CuUAs2 (P4/nmm) by optB88-vdW -> density of states within about 0.2 eV of the Fermi energy 1.498 states/eV per atom, spin polarization P close to the Fermi level 79.10 %, max. atomic spin moment m_s 2.001 μ_B
MgTe (R3m) by PBE0-1/3 -> elastic stiffness constant C33 62.74 GPa, elastic stiffness constant C44 11.82 GPa, VRH Poisson's ratio 0.342, longitudinal sound speed in the polycrystalline material 3.868 km s⁻¹, v_t (polycrystal) 1.896 km s⁻¹, θ_D from the mean sound velocity 196.6 K
alpha-O (C2/m), -4.5% equibiaxial strain in (100), other strain components zero by rVV10+SOC -> net spin moment 1.00 μB/atom
Ni13Pd3 (P-6m2), under 5 GPa by r²SCAN -> density of states within about 0.4 eV of the Fermi energy 1.150 states/eV per atom, spin polarization P close to the Fermi level -75.59 %, max. atomic spin moment m_s 0.853 μ_B
V5Se2S2 (C2/m), +3.6% biaxial strain in the (001) plane, other dimensions held by r²SCAN -> density of states within about 0.2 eV of the Fermi energy 0.722 states/eV per atom, strain energy per atom 31.78 meV atom⁻¹, mean biaxial stress (tension positive) 8.365 GPa
tetrataenite (FeNi), +2.25% strain along the [110] axis, no transverse cell relaxation by r²SCAN (remark: without LO-TO splitting) -> top zone-centre optical mode 295 cm⁻¹
In2Sc2Al3N7 (I4/mmm), ε_biax = -0.75% in the (001) plane by DFT-LDA -> calculated bandgap energy 0.45 eV
CrB-type ScSi (Cmcm), under 4 GPa by DFT-LDA -> density of states within about 0.2 eV of the Fermi energy 0.534 states/eV per atom, mean Fermi speed 4.163 10⁵ m/s
Zn4Co3Fe (P4/mmm), ε_biax = +3% in the (001) plane by PBEsol+DMFT -> long-time d-shell moment in the paramagnet (maximum over sites) 2.117 μ_B, maximum equal-time d-shell moment 2.449 μ_B
Ge3Si2C (P3m1) by GGA-PBEsol -> density of states within about 0.4 eV of the Fermi energy 0.161 states/eV per atom
C7H6N2 (P21), under 2 GPa by DFT-LDA (remark: doubtful) -> CBM effective mass 2.87 mₑ
In2O3 (C2/m), -3% biaxial strain in the (001) plane by GGA-PBEsol -> CBM effective mass 0.13 mₑ [measured: unstrained In2O3 (Ia-3): electron mass 0.3 m_e (density-of-states)]